r²SCAN+rVV10 gives H2 adsorbed on amorphous SiO$_{2}$ surface with an OH density of 4.1 nm⁻² and chemisorbed O-Co(CO)$_{2}$* formed when CoCp(CO)2 reacts at O-H* and releases CpH (lateral cell area: 1.45 nm²) (remark: one patch of a glass that a learned potential made; the precursor's own reaction is doubtful; the slab has a lower form) a change in surface dipole moment per simulation cell upon adsorption (positive when its positive end faces outward) of -0.12 e Å, a zero-point vibrational energy correction to E$_{ads}$ of 0.04 eV and a ΔS$_{ads}$^harm at 250 °C, 1 bar of -54 J/(mol K).
transition-state theory on optB88-vdW//r²SCAN+rVV10 predicts that the reaction RuCpEt(CO)2 → Ru(C5H5)Et(CO)* + CO* (RuCpEt(CO)2 = dicarbonyl(cyclopentadienyl)(ethyl)ruthenium) at a full inhibitor layer of butanethiol (bound by BuSH → C4H9S* + ½ H2; 5.6 per nm²), less one molecule per cell, on pristine (100) surface of TiN (1.78 nm² slab cell, gas phase at 10 Pa) (remark: not checked against measurements; a higher saddle may lie on the way; a spectator ligand has slipped on or left its metal; an unconfirmed saddle; its electronic state is in doubt; the inhibitors move aside, over an unknown barrier; the product can fall back, so it assumes a further step that takes 1 s; the reference layer relaxed to a lower form; with estimated vibrations) has a log₁₀ of the net reaction rate per surface site (s⁻¹) at 150 °C, side reactions ignored of -35.4, a log₁₀ of the net reaction rate per surface site (s⁻¹) at 250 °C, side reactions ignored of -31.8 and a log₁₀ of the net reaction rate per surface site (s⁻¹) at 350 °C, side reactions ignored of -29.3.
optB88-vdW//r²SCAN+rVV10 predicts that the reaction Ru(dmbd)(CO)2* + H2 → Ru(dmbd)(CO)(H2)* + CO on wurtzite CoO(0001) with 5.7 bridging OH per nm² (a model of cobalt's native oxide), carrying the product of Ru(dmbd)(CO)3 → Ru(dmbd)(CO)2* + CO (lateral cell area: 1.40 nm²) (remark: not checked against measurements; other bonds change too; this method nearly closes the oxide's gap) has a ΔE$_{rxn}$ (separated reactants → adsorbed products) of 0.50 eV, a reaction energy from the separated reactants to the separated products of 1.42 eV and a desorption energy of the gaseous by-product of 0.92 eV.
r²SCAN+rVV10 predicts that (cyclopentadienyl)tris(dimethylamido)zirconium adsorbed on a full inhibitor layer of (dimethylamino)trimethylsilane (bound by SiMe3(NMe2) → SiC5H14N* + ½ H2; 2.0 per nm²) on clean (110) surface of tungsten (lateral cell area: 1.48 nm²) (remark: not checked against measurements) has a molecular ΔE$_{ads}$ (negative for binding) of -0.77 eV.
transition-state theory on r²SCAN+rVV10 predicts that the reaction Hf(NMe2)4 → Hf(NMe2)3* + NMe2* (Hf(NMe2)4 = tetrakis(dimethylamido)hafnium) at a full inhibitor layer of butanethiol (bound by BuSH → C4H9S* + H*; 0.8 per nm²) on bare noncrystalline HfO$_{2}$ (1.19 nm² slab cell, gas phase at 10 Pa) (remark: not checked against measurements; an unconfirmed saddle; one patch of a glass that a learned potential made; the product can fall back, so it assumes a further step that takes 1 s; with estimated vibrations) has a log₁₀ of the net reaction rate per surface site (s⁻¹) at 150 °C, side reactions ignored of -10.7, a log₁₀ of the net reaction rate per surface site (s⁻¹) at 250 °C, side reactions ignored of -8.6 and a log₁₀ of the net reaction rate per surface site (s⁻¹) at 350 °C, side reactions ignored of -7.1.
transition-state theory on rev-vdW-DF2//r²SCAN+rVV10 gives the reaction Ru(EtCp)2 → C14H17Ru* + H* (by C-H scission; Ru(EtCp)2 = bis(ethylcyclopentadienyl)ruthenium) at a full inhibitor layer of phenol (bound by phenol → C6H5O* + ½ H2; 2.5 per nm²) on clean (0001) surface of ruthenium (1.57 nm² slab cell, gas phase at 10 Pa) (remark: not checked against measurements; the inhibitors move aside, over an unknown barrier; with estimated vibrations) an activation energy of the reaction from the adsorbed state, from the local Arrhenius slope at 250 °C of 2.26 eV, a log10 k$_{fwd}$ (k$_{fwd}$ in s⁻¹, adsorbed reactant) at 250 °C of -8.9, a log10 of the rate constant of the reverse reaction in s⁻¹ at 250 °C of 6.4 and a log10 of the fraction of impinging molecules that react at 250 °C of -20.2.
transition-state theory on rev-vdW-DF2//r²SCAN+rVV10 predicts that the reaction MoCl5 → MoCl4* + Cl* at a full inhibitor layer of benzoic acid (bound by PhCOOH + OH* → C7H5O2* + H2O; 4.5 per nm²) on amorphous Al2O3 with 7.2 OH per nm² (1.11 nm² cell, gas at 10 Pa) (remark: not checked against measurements; from a constrained structure, not a true saddle; one patch of a glass that a learned potential made; the slab has a lower form; with estimated vibrations) has a log10 k$_{fwd}$ (k$_{fwd}$ in s⁻¹, adsorbed reactant) at 400 °C of -27.0.
transition-state theory on optB88-vdW//r²SCAN+rVV10 gives the reaction [C4H7O]* + Hf(NMe2)4 → NMe2* + [C4H7O]Hf(NMe2)3* (Hf(NMe2)4 = tetrakis(dimethylamido)hafnium) at a full inhibitor layer of butanal (bound by butanal → C4H7O* + ½ H2; 6.1 per nm²), less one molecule per cell, on clean (0001) surface of cobalt (1.47 nm² slab cell, gas phase at 10 Pa) (remark: not checked against measurements; from a constrained structure, not a true saddle; the final products' energy is unknown; the reference layer relaxed to a lower form; with estimated vibrations) a log₁₀ of the net reaction rate per surface site (s⁻¹) at 150 °C, side reactions ignored of -42.0, a log₁₀ of the net reaction rate per surface site (s⁻¹) at 250 °C, side reactions ignored of -35.0 and a log₁₀ of the net reaction rate per surface site (s⁻¹) at 350 °C, side reactions ignored of -30.3.
r²SCAN+rVV10 gives the reaction Ru(dmbd)(CO)3 → Ru(dmbd)(CO)2* + CO (Ru(dmbd)(CO)3 = tricarbonyl(2,3-dimethylbutadiene)ruthenium) on Cl- and NH-capped β-Si$_{3}$N$_{4}$(0001) (6.0 and 6.0 sites/nm², respectively) (lateral cell area: 1.50 nm²) (remark: this method missed its lab check on barriers) an activation barrier from the adsorbed state of 1.67 eV and an apparent activation energy relative to the separated reactants of 1.20 eV.
transition-state theory on optB88-vdW//r²SCAN+rVV10 predicts that the reaction C4H9S* → C4H8 + SH* at a full inhibitor layer of butanethiol (bound by BuSH → C4H9S* + ½ H2; 5.6 per nm²) on clean (110) surface of copper (lateral cell area: 1.08 nm²) (remark: r2SCAN+rVV10 missed its lab check on layers' densities and losses; a surface atom is also pulled from its site; other bonds change too; with estimated vibrations) has a log₁₀ of the net reaction rate per surface site (s⁻¹) at 150 °C, side reactions ignored of -5.3, a log₁₀ of the net reaction rate per surface site (s⁻¹) at 250 °C, side reactions ignored of -1.7, a log₁₀ of the net reaction rate per surface site (s⁻¹) at 350 °C, side reactions ignored of 0.7 and a log₁₀ of the net reaction rate per surface site (s⁻¹) at 450 °C, side reactions ignored of 2.5.
transition-state theory on rev-vdW-DF2//r²SCAN+rVV10 predicts that the reaction MoO2Br* + H2 → MoHO2* + HBr on O-MoO$_{2}$Br*-bearing amorphous MoO$_{3}$ surface (4.1 OH per nm², representing native MoOx) formed by O-H* + MoO$_{2}$Br$_{2}$ → O-MoO$_{2}$Br* + HBr (1.46 nm² slab cell, gas phase at 10 Pa) (remark: not checked against measurements; one patch of a glass that a learned potential made; the precursor's own reaction is doubtful) has an activation energy of the reaction from the adsorbed state, from the local Arrhenius slope at 250 °C of 1.24 eV, a log10 k$_{fwd}$ (k$_{fwd}$ in s⁻¹, adsorbed reactant) at 250 °C of -2.5, a log10 of the rate constant of the reverse reaction in s⁻¹ at 250 °C of 10.4, an Arrhenius activation energy for product desorption into the gas phase at 250 °C of 0.20 eV, a log10 of the rate coefficient for desorption of the gaseous product in s⁻¹ at 250 °C of 12.9 and a log10 of the fraction of impinging molecules that react at 250 °C of -14.8.
optB88-vdW//r²SCAN+rVV10 predicts that the reaction C4H7O* + H2O → butanal + OH* at a full inhibitor layer of butanal (bound by butanal → C4H7O* + ½ H2; 5.4 per nm²) on clean (111) surface of platinum (lateral cell area: 1.67 nm²) (remark: r2SCAN+rVV10 missed its lab check on layers' densities and losses) has an activation barrier from the adsorbed state of 1.67 eV, an apparent activation energy relative to the separated reactants of 1.56 eV and a ΔE$_{rxn}$ (separated reactants → adsorbed products) of 0.89 eV.
r²SCAN+rVV10 predicts that HfCl4 adsorbed on a full inhibitor layer of pyridine (bound by pyridine → C5H4N* + ½ H2; 5.2 per nm²), less one molecule per cell, on bare cubic TaN(100), distorted (1.54 nm² cell) (remark: not checked against measurements; the ideal slab's distortion is peculiar to this cell) has a molecular ΔE$_{ads}$ (negative for binding) of -2.20 eV.
optB88-vdW//r²SCAN+rVV10 gives the reaction [C4H11O3Si]H* + MoCl5 → [C4H11O3Si]MoCl4* + HCl at a full inhibitor layer of butyltrihydroxysilane (bound by Si(nBu)(OH)3 → SiC4H11O3* + ½ H2; 5.2 per nm²) on clean (110) surface of molybdenum (lateral cell area: 1.54 nm²) (remark: not checked against measurements; a product has no bond to the surface, and might desorb; the reference layer relaxed to a lower form) a reaction energy from the separated reactants to the separated products of -0.50 eV.